Q: What does optB88-vdW//rev-vdW-DF2 give for the reaction Rh(C2H4)2(acac)(g) + 1/2 CH3CH2OH(g) → Rh(s) + 3/2 CH2CO(g) + 2 C2H4(g) + C2H2(g) + CO(g) + 5/2 H2(g) (acac: acetylacetonate) (remark: this method missed its lab check, putting depositions too far uphill)?
A: The electronic contribution to the reaction energy is 6.70 eV, the Gibbs free energy of reaction at 200 °C and 1 bar partial pressure of each gas is 1.15 eV, the Gibbs free energy of reaction at 300 °C and 1 bar partial pressure of each gas is 0.18 eV and the Gibbs free energy of reaction at 400 °C and 1 bar partial pressure of each gas is -0.78 eV.

Q: What does optB88-vdW//rev-vdW-DF2 give for the reaction Ir(acac)(CO)2(g) + 6 O2(g) → Ir(s) + 7 CO2(g) + 3/2 H2(g) + 2 H2O(g) (acac: acetylacetonate) (remark: this method missed its lab check, putting depositions too far uphill)?
A: The electronic contribution to the reaction energy is -24.83 eV, the Gibbs free energy of reaction at 200 °C and 1 bar partial pressure of each gas is -26.88 eV, the Gibbs free energy of reaction at 300 °C and 1 bar partial pressure of each gas is -27.27 eV and the Gibbs free energy of reaction at 400 °C and 1 bar partial pressure of each gas is -27.67 eV.

Q: What does rev-vdW-DF2 give for the reaction 7/3 AlH3(N(CH3)3)(g) + 1/4 [CuCl]4(g) → CuAl2(s) + 1/3 AlCl3(g) + 7/3 N(CH3)3(g) + 7/2 H2(g) (remark: this method missed its lab check, putting depositions too far uphill)?
A: The electronic contribution to the reaction energy is -1.59 eV, the Gibbs free energy of reaction at 200 °C and 1 bar partial pressure of each gas is -3.70 eV, the Gibbs free energy of reaction at 300 °C and 1 bar partial pressure of each gas is -4.11 eV and the Gibbs free energy of reaction at 400 °C and 1 bar partial pressure of each gas is -4.52 eV.

Q: What does rev-vdW-DF2 give for the overall reaction MoI₄ (g) + 2H₂ (g) → Mo (s) + 4HI (g) (remark: this method missed its lab check, putting depositions too far uphill)?
A: The electronic contribution to the reaction energy is 0.94 eV, the Gibbs free energy of reaction at 200 °C and 1 bar partial pressure of each gas is 0.20 eV, the Gibbs free energy of reaction at 300 °C and 1 bar partial pressure of each gas is 0.07 eV and the Gibbs free energy of reaction at 400 °C and 1 bar partial pressure of each gas is -0.06 eV.